First-principles data

Calculations on RbBiO2 [R-3m] with r2SCAN+rVV10 yield a mean atomic volume of 18.3 A^3/atom.